DFT results

r2SCAN predicts that CaPdAuGa$_{2}$ in P4/nmm (remark: metallic, and in good metals electrons carry most of the heat) has a ratio of bulk modulus to shear modulus of 3.30, a compressional wave velocity of 3.87 km/s, a shear wave velocity of 1.80 km/s, a Debye-averaged speed of sound of 2.02 km/s, a θ$_{Debye}$ of 225 K and a κ$_{L}$,min of 0.58 W/m·K. r2SCAN predicts that LaHfIr2Zn in I-4m2 (remark: metallic, and in good metals electrons carry most of the heat) has a ratio of bulk modulus to shear modulus of 5.74, a compressional wave velocity of 3.64 km/s, a shear wave velocity of 1.37 km/s, a Debye-averaged speed of sound of 1.55 km/s, a θ$_{Debye}$ of 169 K and a κ$_{L}$,min of 0.48 W/m·K. r2SCAN+rVV10 gives MgGaAlTe$_{4}$ in I-4 a ratio of bulk modulus to shear modulus of 1.85, a compressional wave velocity of 3.44 km/s, a shear wave velocity of 1.93 km/s, a Debye-averaged speed of sound of 2.14 km/s, a θ$_{Debye}$ of 201 K and a κ$_{L}$,min of 0.40 W/m·K. r2SCAN predicts that La2Rh9B6 in P6/mmm (remark: metallic, and in good metals electrons carry most of the heat) has a ratio of bulk modulus to shear modulus of 2.08, a compressional wave velocity of 6.22 km/s, a shear wave velocity of 3.37 km/s, a Debye-averaged speed of sound of 3.76 km/s, a θ$_{Debye}$ of 466 K and a κ$_{L}$,min of 1.2 W/m·K. r2SCAN gives CaZnZr$_{2}$N$_{4}$ in Cmcm a ratio of bulk modulus to shear modulus of 1.60, a compressional wave velocity of 7.34 km/s, a shear wave velocity of 4.28 km/s, a Debye-averaged speed of sound of 4.75 km/s, a θ$_{Debye}$ of 605 K and a κ$_{L}$,min of 1.6 W/m·K. r2SCAN predicts that ScHfNi$_{4}$Ga$_{2}$ in P-6m2 (remark: metallic, and in good metals electrons carry most of the heat) has a ratio of bulk modulus to shear modulus of 2.42, a compressional wave velocity of 5.17 km/s, a shear wave velocity of 2.67 km/s, a Debye-averaged speed of sound of 2.99 km/s, a θ$_{Debye}$ of 368 K and a κ$_{L}$,min of 1.0 W/m·K. r2SCAN gives TaCuAu$_{2}$ in P4/mmm (remark: metallic, and in good metals electrons carry most of the heat) a ratio of bulk modulus to shear modulus of 3.41, a compressional wave velocity of 3.90 km/s, a shear wave velocity of 1.79 km/s, a Debye-averaged speed of sound of 2.02 km/s, a θ$_{Debye}$ of 239 K and a κ$_{L}$,min of 0.66 W/m·K. r2SCAN gives Mg$_{3}$RhPt$_{2}$In$_{3}$ in P-62m (remark: metallic, and in good metals electrons carry most of the heat) a ratio of bulk modulus to shear modulus of 3.66, a compressional wave velocity of 3.50 km/s, a shear wave velocity of 1.57 km/s, a Debye-averaged speed of sound of 1.77 km/s, a θ$_{Debye}$ of 199 K and a κ$_{L}$,min of 0.53 W/m·K. r2SCAN predicts that SrSiO3 in P-1 has a ratio of bulk modulus to shear modulus of 2.04, a compressional wave velocity of 5.63 km/s, a shear wave velocity of 3.06 km/s, a Debye-averaged speed of sound of 3.42 km/s, a θ$_{Debye}$ of 421 K and a κ$_{L}$,min of 1.1 W/m·K. r2SCAN gives Ca$_{6}$NiN$_{5}$ in P6$_{3}$/mcm a ratio of bulk modulus to shear modulus of 2.34, a compressional wave velocity of 6.60 km/s, a shear wave velocity of 3.44 km/s, a Debye-averaged speed of sound of 3.85 km/s, a θ$_{Debye}$ of 448 K and a κ$_{L}$,min of 1.1 W/m·K. r2SCAN+U predicts that Ni$_{3}$OF$_{5}$ in P1 has a ratio of bulk modulus to shear modulus of 2.84, a compressional wave velocity of 6.11 km/s, a shear wave velocity of 2.99 km/s, a Debye-averaged speed of sound of 3.36 km/s, a θ$_{Debye}$ of 450 K and a κ$_{L}$,min of 1.4 W/m·K. r2SCAN predicts that Ba2IrAuGe in P4/nmm (remark: metallic, and in good metals electrons carry most of the heat) has a ratio of bulk modulus to shear modulus of 2.81, a compressional wave velocity of 2.59 km/s, a shear wave velocity of 1.27 km/s, a Debye-averaged speed of sound of 1.43 km/s, a θ$_{Debye}$ of 135 K and a κ$_{L}$,min of 0.29 W/m·K. r2SCAN predicts that MgMoRu$_{2}$ in Fm-3m (remark: metallic, and in good metals electrons carry most of the heat) has a ratio of bulk modulus to shear modulus of 2.09, a compressional wave velocity of 6.38 km/s, a shear wave velocity of 3.44 km/s, a Debye-averaged speed of sound of 3.84 km/s, a θ$_{Debye}$ of 470 K and a κ$_{L}$,min of 1.2 W/m·K. r2SCAN predicts that La$_{2}$SbS$_{5}$ in Pbam (remark: metallic, and in good metals electrons carry most of the heat) has a ratio of bulk modulus to shear modulus of 1.90, a compressional wave velocity of 5.10 km/s, a shear wave velocity of 2.84 km/s, a Debye-averaged speed of sound of 3.16 km/s, a θ$_{Debye}$ of 331 K and a κ$_{L}$,min of 0.74 W/m·K. r2SCAN gives CrMnRu$_{4}$Ga$_{2}$ in P4/mmm (remark: metallic, and in good metals electrons carry most of the heat) a ratio of bulk modulus to shear modulus of 1.87, a compressional wave velocity of 6.11 km/s, a shear wave velocity of 3.41 km/s, a Debye-averaged speed of sound of 3.80 km/s, a θ$_{Debye}$ of 478 K and a κ$_{L}$,min of 1.3 W/m·K. r2SCAN+U gives CaV(CO$_{3}$)$_{2}$ in R-3 a ratio of bulk modulus to shear modulus of 2.36, a compressional wave velocity of 7.05 km/s, a shear wave velocity of 3.66 km/s, a Debye-averaged speed of sound of 4.10 km/s, a θ$_{Debye}$ of 549 K and a κ$_{L}$,min of 1.6 W/m·K. r2SCAN predicts that HfMoCu in P4/nmm (remark: metallic, and in good metals electrons carry most of the heat) has a ratio of bulk modulus to shear modulus of 2.16, a compressional wave velocity of 4.95 km/s, a shear wave velocity of 2.65 km/s, a Debye-averaged speed of sound of 2.96 km/s, a θ$_{Debye}$ of 349 K and a κ$_{L}$,min of 0.89 W/m·K. r2SCAN gives MnGaSn in I4/mmm (remark: metallic, and in good metals electrons carry most of the heat) a ratio of bulk modulus to shear modulus of 1.74, a compressional wave velocity of 4.06 km/s, a shear wave velocity of 2.32 km/s, a Debye-averaged speed of sound of 2.58 km/s, a θ$_{Debye}$ of 288 K and a κ$_{L}$,min of 0.68 W/m·K. r2SCAN predicts that Pd$_{8}$Au$_{2}$Ge in C2/m (remark: metallic, and in good metals electrons carry most of the heat) has a ratio of bulk modulus to shear modulus of 4.61, a compressional wave velocity of 4.07 km/s, a shear wave velocity of 1.67 km/s, a Debye-averaged speed of sound of 1.89 km/s, a θ$_{Debye}$ of 226 K and a κ$_{L}$,min of 0.67 W/m·K. r2SCAN gives AgRuF$_{6}$ in R-3 a ratio of bulk modulus to shear modulus of 2.27, a compressional wave velocity of 2.39 km/s, a shear wave velocity of 1.26 km/s, a Debye-averaged speed of sound of 1.41 km/s, a θ$_{Debye}$ of 172 K and a κ$_{L}$,min of 0.46 W/m·K. r2SCAN predicts that Ti$_{4}$TaAl$_{3}$ in P4/mmm (remark: metallic, and in good metals electrons carry most of the heat) has a ratio of bulk modulus to shear modulus of 2.30, a compressional wave velocity of 5.86 km/s, a shear wave velocity of 3.08 km/s, a Debye-averaged speed of sound of 3.44 km/s, a θ$_{Debye}$ of 403 K and a κ$_{L}$,min of 1.0 W/m·K. r2SCAN+U predicts that Sr$_{4}$LaMn$_{5}$O$_{13}$ in Pm has a ratio of bulk modulus to shear modulus of 1.66, a compressional wave velocity of 6.57 km/s, a shear wave velocity of 3.80 km/s, a Debye-averaged speed of sound of 4.22 km/s, a θ$_{Debye}$ of 540 K and a κ$_{L}$,min of 1.5 W/m·K. r2SCAN gives Ti2VGa in P4/mmm (remark: metallic, and in good metals electrons carry most of the heat) a ratio of bulk modulus to shear modulus of 2.92, a compressional wave velocity of 5.73 km/s, a shear wave velocity of 2.78 km/s, a Debye-averaged speed of sound of 3.12 km/s, a θ$_{Debye}$ of 372 K and a κ$_{L}$,min of 1.0 W/m·K. r2SCAN+rVV10 gives Ca$_{2}$ScZrSb$_{4}$ in P2/m (remark: metallic, and in good metals electrons carry most of the heat) a ratio of bulk modulus to shear modulus of 2.11, a compressional wave velocity of 4.24 km/s, a shear wave velocity of 2.28 km/s, a Debye-averaged speed of sound of 2.55 km/s, a θ$_{Debye}$ of 249 K and a κ$_{L}$,min of 0.53 W/m·K.